Simulation summary

With r2SCAN, we obtain for CsMoReO7 in R3 a ΔEf of -2.0 eV atom⁻¹.
With r2SCAN+rVV10, we obtain for Hg2CdCl2F4 in P-3m1 an average volume per atom of 17 Å3/atom.